- trigonal Ga5AlP4As2 (space group P3m1): r2SCAN meta-GGA electron band mass 0.25 m_0
- monoclinic ordered CsLiCdSe1.5S0.5 (space group C2): DFT (PBEsol) electron band mass 0.20 m_0
- In4AlAs5 (space group Imm2): mBJ electron band mass 0.07 m_0
- rhombohedral CsIrS2 (space group R3m): DFT (PBEsol) electron band mass 0.48 m_0